Calculated properties

[DFT (r2SCAN)] Ga9Al3O17 (R3m): formation energy = -2.3 eV/atom